Simulation summary

| compound | functional | remark | thermodynamic energy threshold E_thr at 0 K [eV] |
|---|---|---|---|
| gas-phase DEA channel SnH(CH=CH2) + e⁻ → SnH⁻ + C2H3 | PBE0-D3(BJ)//ωB97X-D3(BJ) | not checked against measurements | 1.45 |